Calculated properties

protonolysis reaction MoF5(g) + HCOOH(g) → Mo(HCOO)F4(g) + HF(g); r2SCAN-D4//ωB97X-D3(BJ) (remark: the same calculation in ωB97M-V missed its lab check on transition metals' reaction enthalpies); enthalpy of reaction at 298 K: -23.2 kJ/mol
HfCl4 + GeH3 → HfCl3 + GeH3Cl (abstraction, gas phase); CCSD(T)//ωB97X-D3(BJ) (remark: the same calculation in ωB97M-V missed its lab check on transition metals' reaction enthalpies; strong spin-orbit coupling is left out); enthalpy of reaction at 298 K: 93.9 kJ/mol
gas-phase reaction Hf(CH3O)(MeCp)2(CH3) + cyclo[CH2SiH2CH2SiH2] → Hf(CH2SiH2CH2SiH2OCH3)(MeCp)2(CH3), second reactant: a molecular model of a carbosilane ring of two Si; surface modeled: a low-k organosilicate; r2SCAN-D4//ωB97X-D3(BJ) (remark: not checked against measurements); enthalpy of reaction at 298 K: -38.6 kJ/mol
exchange reaction GaH2(CH3)(g) + AlH3(g) → GaH3(g) + AlH2(CH3)(g); PBE0-D3(BJ)//ωB97X-D3(BJ) (remark: not checked against measurements); enthalpy of reaction at 298 K: -12.0 kJ/mol
gas-phase abstraction Ru(CH3)Cp(CO)2 + NH2 → Ru(CH2)Cp(CO)2 + NH3; ωB97M-V//ωB97X-D3(BJ) (remark: this method missed its lab check on transition metals' reaction enthalpies); enthalpy of reaction at 298 K: -31.2 kJ/mol; reaction free energy ΔG at 100 °C and 1 bar: -36.4 kJ/mol; reaction free energy ΔG at 200 °C and 1 bar: -37.8 kJ/mol; reaction free energy ΔG at 300 °C and 1 bar: -39.3 kJ/mol; reaction free energy ΔG at 400 °C and 1 bar: -40.8 kJ/mol
the gas-phase reaction CoCp2 + Si(NH2)4 → Co(NH2)Cp + Si(NH2)3(cyclo[CHCHCHCHCH]), second reactant: a molecular model of an amino group; surface modeled: silicon nitride; ωB97M-V//ωB97X-D3(BJ) (remark: not checked against measurements); enthalpy of reaction at 298 K: 169.2 kJ/mol; reaction free energy ΔG at 100 °C and 1 bar: 144.8 kJ/mol; reaction free energy ΔG at 200 °C and 1 bar: 138.3 kJ/mol; reaction free energy ΔG at 300 °C and 1 bar: 131.8 kJ/mol; reaction free energy ΔG at 400 °C and 1 bar: 125.3 kJ/mol
B(CH3)3 + CF3 → B(CH2)(CH3)2 + CHF3 (abstraction, gas phase); r2SCAN-D4//ωB97X-D3(BJ); enthalpy of reaction at 298 K: -34.4 kJ/mol
the gas-phase ligand exchange TiH(CH3)Cl2 + SiH4 → TiH2(CH3)Cl + SiH3Cl; ωB97M-V//ωB97X-D3(BJ) (remark: not checked against measurements); enthalpy of reaction at 298 K: 113.7 kJ/mol; reaction free energy ΔG at 100 °C and 1 bar: 106.9 kJ/mol; reaction free energy ΔG at 200 °C and 1 bar: 104.9 kJ/mol; reaction free energy ΔG at 300 °C and 1 bar: 102.9 kJ/mol; reaction free energy ΔG at 400 °C and 1 bar: 100.8 kJ/mol
gas-phase reaction Al(CH3CH(CH3)O)(CH3)2 + Si(NH2)(OSiH3)3 → Al(CH3CH(CH3)O)(CH3)(NH2) + Si(CH3)(OSiH3)3, second reactant: a molecular model of an amino group on oxide; surface modeled: silicon oxynitride; PW6B95-D3(BJ)//ωB97X-D3(BJ) (remark: not checked against measurements); enthalpy of reaction at 298 K: -33.3 kJ/mol
exchange reaction SiF4(g) + SiCl(CH3)3(g) → SiClF3(g) + SiF(CH3)3(g); ωB97M-V//ωB97X-D3(BJ) (remark: not checked against measurements); enthalpy of reaction at 298 K: 13.9 kJ/mol; reaction free energy ΔG at 100 °C and 1 bar: 8.8 kJ/mol; reaction free energy ΔG at 200 °C and 1 bar: 7.5 kJ/mol; reaction free energy ΔG at 300 °C and 1 bar: 6.1 kJ/mol; reaction free energy ΔG at 400 °C and 1 bar: 4.7 kJ/mol
protonolysis reaction Ti(OH)2Cl2(g) + H2O(g) → Ti(OH)3Cl(g) + HCl(g); PW6B95-D3(BJ)//ωB97X-D3(BJ) (remark: the same calculation in ωB97M-V missed its lab check on transition metals' reaction enthalpies); enthalpy of reaction at 298 K: 22.2 kJ/mol
exchange reaction Rh(CH3)3F3(g) + Al(CH3)3(g) → Rh(CH3)4F2(g) + Al(CH3)2F(g); PBE0-D3(BJ)//ωB97X-D3(BJ) (remark: not checked against measurements; a species has a lower, rearranged form); enthalpy of reaction at 298 K: -175.1 kJ/mol
gas-phase ligand exchange AlH(CH3CH(CH3)O)(CH3) + AlH3 → AlH2(CH3CH(CH3)O) + AlH2(CH3); r2SCAN-D4//ωB97X-D3(BJ) (remark: not checked against measurements); enthalpy of reaction at 298 K: 2.6 kJ/mol
exchange reaction B(CH3)3(g) + GeH4(g) → BH(CH3)2(g) + GeH3CH3(g); r2SCAN-D4//ωB97X-D3(BJ) (remark: not checked against measurements); enthalpy of reaction at 298 K: 27.1 kJ/mol
the gas-phase insertion AlCl3 + GeH2 → Al(GeH2Cl)Cl2; r2SCAN-D4//ωB97X-D3(BJ) (remark: the bond is only partly broken in the product); enthalpy of reaction at 298 K: -135.4 kJ/mol
the gas-phase insertion WOF4 + SiF2 → WO(SiF3)F3; CCSD(T)//ωB97X-D3(BJ) (remark: the same calculation in ωB97M-V missed its lab check on transition metals' reaction enthalpies); enthalpy of reaction at 298 K: -145.9 kJ/mol
exchange reaction HfF4(g) + SiH(CH3)3(g) → HfHF3(g) + SiF(CH3)3(g); PW6B95-D3(BJ)//ωB97X-D3(BJ) (remark: not checked against measurements); enthalpy of reaction at 298 K: 60.4 kJ/mol
the gas-phase silylation ReCl5 + SiH4 → Re(SiH3)Cl4 + HCl; r2SCAN-D4//ωB97X-D3(BJ) (remark: not checked against measurements; strong spin-orbit coupling is left out); enthalpy of reaction at 298 K: 37.2 kJ/mol
protonolysis reaction W(OH)2Cl3(g) + H2O(g) → W(OH)3Cl2(g) + HCl(g); r2SCAN-D4//ωB97X-D3(BJ) (remark: the same calculation in ωB97M-V missed its lab check on transition metals' reaction enthalpies; strong spin-orbit coupling is left out); enthalpy of reaction at 298 K: 5.8 kJ/mol
gas-phase SiH2Cl2 oxidative addition to the (acac)Cu fragment giving (acac)CuH(SiHCl2), acac: acetylacetonate; PW6B95-D3(BJ)//ωB97X-D3(BJ) (remark: the same calculation in ωB97M-V missed its lab check on transition metals' reaction enthalpies; a species has a lower, rearranged form; a species is a high-lying triplet, not what would really form); enthalpy of reaction at 298 K: 172.4 kJ/mol
protonolysis reaction MoO(NH2)2Cl2(g) + NH3(g) → MoO(NH2)3Cl(g) + HCl(g); ωB97M-V//ωB97X-D3(BJ) (remark: this method missed its lab check on transition metals' reaction enthalpies); enthalpy of reaction at 298 K: 29.8 kJ/mol; reaction free energy ΔG at 100 °C and 1 bar: 34.1 kJ/mol; reaction free energy ΔG at 200 °C and 1 bar: 34.7 kJ/mol; reaction free energy ΔG at 300 °C and 1 bar: 35.0 kJ/mol; reaction free energy ΔG at 400 °C and 1 bar: 35.1 kJ/mol
exchange reaction ScCl3(g) + SiF4(g) → ScCl2F(g) + SiClF3(g); CCSD(T)//ωB97X-D3(BJ) (remark: not checked against measurements); enthalpy of reaction at 298 K: 45.5 kJ/mol
gas-phase abstraction Ru(chd)(CO)3 + F → Ru(cyclo[CH2CHCHCHCHCH])(CO)3 + HF, chd: 1,3-cyclohexadiene; ωB97M-V//ωB97X-D3(BJ) (remark: this method missed its lab check on transition metals' reaction enthalpies); enthalpy of reaction at 298 K: -195.5 kJ/mol; reaction free energy ΔG at 100 °C and 1 bar: -209.2 kJ/mol; reaction free energy ΔG at 200 °C and 1 bar: -212.9 kJ/mol; reaction free energy ΔG at 300 °C and 1 bar: -216.7 kJ/mol; reaction free energy ΔG at 400 °C and 1 bar: -220.4 kJ/mol
gas-phase oxidative addition Ru(CH3)Cp(CO) + Cl2 → Ru(CH3)CpCl2(CO); r2SCAN-D4//ωB97X-D3(BJ) (remark: the same calculation in ωB97M-V missed its lab check on transition metals' reaction enthalpies); enthalpy of reaction at 298 K: -276.0 kJ/mol